First-principles data

Al2CaNi4Y2 (C2/m)
functional: r2SCAN
shear elastic modulus: 34.7 GPa
Young's modulus of elasticity: 92.2 GPa
Poisson's ratio: 0.33
D_calc: 5.12 g/cm³
bulk modulus B: 89.5 GPa
A^U: 0.83

Ca2F8Mo (C2/m)
functional: r2SCAN+U
shear elastic modulus: 20.5 GPa
Young's modulus of elasticity: 52.2 GPa
Poisson's ratio: 0.27
D_calc: 3.39 g/cm³
bulk modulus B: 29.4 GPa
A^U: 3.2

MnO8SbV2 (Cmmm)
functional: r2SCAN+U
shear elastic modulus: 96.8 GPa
Young's modulus of elasticity: 255 GPa
Poisson's ratio: 0.32
D_calc: 5.45 g/cm³
bulk modulus B: 231 GPa
A^U: 2.2

AlMg2Y (P4/mmm)
functional: r2SCAN
shear elastic modulus: 31.3 GPa
Young's modulus of elasticity: 78.5 GPa
Poisson's ratio: 0.25
D_calc: 2.98 g/cm³
bulk modulus B: 53.1 GPa
A^U: 4.4

Ca2Ir3RuSi4 (P-4m2)
functional: r2SCAN
shear elastic modulus: 53.4 GPa
Young's modulus of elasticity: 144 GPa
Poisson's ratio: 0.35
D_calc: 8.62 g/cm³
bulk modulus B: 160 GPa
A^U: 0.13

Sc3Fe7Ga2 (R-3m)
functional: r2SCAN
shear elastic modulus: 76.3 GPa
Young's modulus of elasticity: 187 GPa
Poisson's ratio: 0.22
D_calc: 6.28 g/cm³
bulk modulus B: 113 GPa
A^U: 0.09

YbAgGa2 (Pnma)
functional: r2SCAN
shear elastic modulus: 43.5 GPa
Young's modulus of elasticity: 110 GPa
Poisson's ratio: 0.26
D_calc: 9.11 g/cm³
bulk modulus B: 75.7 GPa
A^U: 0.13

La2SiO4Se (Pbcm)
functional: r2SCAN
shear elastic modulus: 49.6 GPa
Young's modulus of elasticity: 128 GPa
Poisson's ratio: 0.29
D_calc: 5.74 g/cm³
bulk modulus B: 104 GPa
A^U: 0.15
observed: density = 5.813 g/cm³ (orthorhombic, single crystal, 111 K, calculated from X-ray cell)

Hf4InRh (P4/mmm)
functional: r2SCAN
shear elastic modulus: 54.2 GPa
Young's modulus of elasticity: 142 GPa
Poisson's ratio: 0.31
D_calc: 12.7 g/cm³
bulk modulus B: 124 GPa
A^U: 1.6

BFO3Pb2 (P63/m)
functional: r2SCAN
shear elastic modulus: 19.1 GPa
Young's modulus of elasticity: 48.1 GPa
Poisson's ratio: 0.26
D_calc: 7.26 g/cm³
bulk modulus B: 32.5 GPa
A^U: 0.23

Mo6W5Zr (Immm)
functional: r2SCAN
shear elastic modulus: 127 GPa
Young's modulus of elasticity: 330 GPa
Poisson's ratio: 0.30
D_calc: 13.6 g/cm³
bulk modulus B: 269 GPa
A^U: 0.20

HfSiTi (P4/nmm)
functional: r2SCAN
shear elastic modulus: 80.3 GPa
Young's modulus of elasticity: 203 GPa
Poisson's ratio: 0.26
D_calc: 8.19 g/cm³
bulk modulus B: 143 GPa
A^U: 2.0

Ce2K2NpS6 (C2/m)
functional: r2SCAN+rVV10
shear elastic modulus: 20.7 GPa
Young's modulus of elasticity: 51.5 GPa
Poisson's ratio: 0.25
D_calc: 4.01 g/cm³
bulk modulus B: 31.7 GPa
A^U: 0.94

F14K4Sb2Sn (P-1)
functional: r2SCAN
shear elastic modulus: 13.1 GPa
Young's modulus of elasticity: 33.9 GPa
Poisson's ratio: 0.30
D_calc: 3.82 g/cm³
bulk modulus B: 27.3 GPa
A^U: 0.43

Sc6Se8Y (Fm-3m)
functional: r2SCAN
shear elastic modulus: 49.7 GPa
Young's modulus of elasticity: 122 GPa
Poisson's ratio: 0.23
D_calc: 5.03 g/cm³
bulk modulus B: 75.6 GPa
A^U: 0.56

AlCu2O4Sc (P-3m1)
functional: r2SCAN
shear elastic modulus: 60.2 GPa
Young's modulus of elasticity: 161 GPa
Poisson's ratio: 0.34
D_calc: 4.83 g/cm³
bulk modulus B: 154 GPa
A^U: 2.6

NiSi3Sr (I4mm)
functional: r2SCAN
shear elastic modulus: 62.8 GPa
Young's modulus of elasticity: 155 GPa
Poisson's ratio: 0.23
D_calc: 4.50 g/cm³
bulk modulus B: 97.0 GPa
A^U: 0.13

SrEu2NpO6 (C2/m)
functional: r2SCAN
shear elastic modulus: 38.5 GPa
Young's modulus of elasticity: 102 GPa
Poisson's ratio: 0.32
D_calc: 7.47 g/cm³
bulk modulus B: 91.6 GPa
A^U: 1.3

B2CrO6Y (R-3)
functional: r2SCAN+U
shear elastic modulus: 78.3 GPa
Young's modulus of elasticity: 205 GPa
Poisson's ratio: 0.31
D_calc: 4.21 g/cm³
bulk modulus B: 170 GPa
A^U: 1.3

Cd5(PO4)3Cl (P63/m)
functional: r2SCAN
shear elastic modulus: 34.9 GPa
Young's modulus of elasticity: 93.8 GPa
Poisson's ratio: 0.34
D_calc: 5.48 g/cm³
bulk modulus B: 95.6 GPa
A^U: 0.32

alpha-chromium(III) phosphate
functional: r2SCAN+U
shear elastic modulus: 77.6 GPa
Young's modulus of elasticity: 192 GPa
Poisson's ratio: 0.24
D_calc: 3.43 g/cm³
bulk modulus B: 120 GPa
A^U: 0.40

Ba2Bi2O13Si4 (C2/c)
functional: r2SCAN
shear elastic modulus: 35.0 GPa
Young's modulus of elasticity: 89.4 GPa
Poisson's ratio: 0.28
D_calc: 5.55 g/cm³
bulk modulus B: 63.5 GPa
A^U: 1.4

BiP6Y5 (C2/m)
functional: r2SCAN
shear elastic modulus: 61.1 GPa
Young's modulus of elasticity: 149 GPa
Poisson's ratio: 0.22
D_calc: 4.97 g/cm³
bulk modulus B: 88.7 GPa
A^U: 0.48

PbMoO3(SeO3) (P-1)
functional: r2SCAN
shear elastic modulus: 22.5 GPa
Young's modulus of elasticity: 58.5 GPa
Poisson's ratio: 0.30
D_calc: 5.98 g/cm³
bulk modulus B: 41.7 GPa
A^U: 1.5
observed: PbMoO3(SeO3) (triclinic): density = 6.071 g/cm³ (calculated from X-ray cell)

BaAl2Si2O8 (P-3)
functional: r2SCAN
shear elastic modulus: 37.9 GPa
Young's modulus of elasticity: 99.6 GPa
Poisson's ratio: 0.31
D_calc: 3.28 g/cm³
bulk modulus B: 86.5 GPa
A^U: 0.74
observed: BaAl2Si2O8 (celsian, C2/c): Young's modulus = 100 GPa (ceramic, 298 K, flexural modulus, flexure), Poisson's ratio = 0.32 (298 K); BaAl2Si2O8 (celsian, monoclinic, C2/c): density = 3.45 g/cm³

O7Si2V2 (P-1)
functional: r2SCAN+U
shear elastic modulus: 80.2 GPa
Young's modulus of elasticity: 209 GPa
Poisson's ratio: 0.30
D_calc: 3.77 g/cm³
bulk modulus B: 171 GPa
A^U: 0.60

BaCdSb2Yb (Cmc21)
functional: r2SCAN+rVV10
shear elastic modulus: 25.5 GPa
Young's modulus of elasticity: 63.4 GPa
Poisson's ratio: 0.24
D_calc: 6.87 g/cm³
bulk modulus B: 40.2 GPa
A^U: 0.54

Nb2Se8TaW (Imm2)
functional: r2SCAN+rVV10
shear elastic modulus: 27.9 GPa
Young's modulus of elasticity: 69.9 GPa
Poisson's ratio: 0.25
D_calc: 7.51 g/cm³
bulk modulus B: 35.5 GPa
A^U: 4.8

Ag3Sr3Zn8 (Immm)
functional: r2SCAN
shear elastic modulus: 22.1 GPa
Young's modulus of elasticity: 58.5 GPa
Poisson's ratio: 0.32
D_calc: 6.43 g/cm³
bulk modulus B: 55.1 GPa
A^U: 0.40

Ca3MgZn (Cmcm)
functional: r2SCAN
shear elastic modulus: 16.9 GPa
Young's modulus of elasticity: 41.5 GPa
Poisson's ratio: 0.23
D_calc: 2.27 g/cm³
bulk modulus B: 25.5 GPa
A^U: 0.71

Fe8NiY3 (R-3m)
functional: r2SCAN
shear elastic modulus: 56.3 GPa
Young's modulus of elasticity: 144 GPa
Poisson's ratio: 0.28
D_calc: 6.85 g/cm³
bulk modulus B: 109 GPa
A^U: 0.08

CaLa2Pd3 (P4/mmm)
functional: r2SCAN
shear elastic modulus: 20.1 GPa
Young's modulus of elasticity: 54.4 GPa
Poisson's ratio: 0.36
D_calc: 7.41 g/cm³
bulk modulus B: 63.5 GPa
A^U: 0.43